With hybrid DFT (HSE06), we obtain for the W–vacancy complex (WIn–VIn) in monoclinic IGZO (space group #10) (Ga and Zn ordered in rows, charge +1, spin 1/2, on the In site with 6 O at a mean 2.19 Å and the In site with 6 O at a mean 2.19 Å, about C1 symmetry, nucleus: In with 6 O at 2.14 to 2.22 Å, 5.06 Å from the atom with the most spin) (remark: the isotropic part lacks core polarization) a principal ¹¹⁵In hyperfine value (smallest in size) of -4.94 MHz, a principal ¹¹⁵In hyperfine value (middle in size) of -5.67 MHz and a principal ¹¹⁵In hyperfine value (largest in size) of -5.85 MHz. Calculations on the Ge–N complex (GeIn–NO) in c-indium oxide (charge +1, spin 1/2, on the In site with 6 O at a mean 2.18 Å, about C1 symmetry, nucleus: In with 5 O at 2.14 to 2.22 Å and 1 N at 2.21 Å, 2.21 Å from the atom with the most spin) with hybrid DFT (HSE06) (remark: this charge is never the stable one; the isotropic part lacks core polarization) yield a principal ¹¹⁵In hyperfine value (smallest in size) of -156 MHz, a principal ¹¹⁵In hyperfine value (middle in size) of -158 MHz and a principal ¹¹⁵In hyperfine value (largest in size) of -160 MHz. Calculations on interstitial P in zinc-blende InP (space group F-43m) (charge +2, spin 1/2, about C3v symmetry, nucleus: In with 5 P at 2.50 to 2.91 Å, 2.91 Å from the atom with the most spin, mean of 3 alike) with hybrid DFT (HSE06) (remark: this charge is never the stable one; the isotropic part lacks core polarization) yield a principal ¹¹⁵In hyperfine value (smallest in size) of 82.5 MHz, a principal ¹¹⁵In hyperfine value (middle in size) of 85.8 MHz and a principal ¹¹⁵In hyperfine value (largest in size) of 88.6 MHz.